Calculated properties

O_i near the m-HfO<sub>2</sub>(001)/a-SiO<sub>2</sub> interface (on the amorphous SiO<sub>2</sub> side of interface 2 at 5.2 Å, 1 O + 2 Si neighbours in the +1 state and 2 Si in the -2 state) was studied in TASK (remark: one site in one model; shallow levels aren't counted; the defect moves or rebonds away from this site), where its stable charge with the Fermi level at the VBM of monoclinic HfO2 equals 0.00 e and its stable charge with the Fermi level at the CBM of monoclinic HfO2 equals -2 e.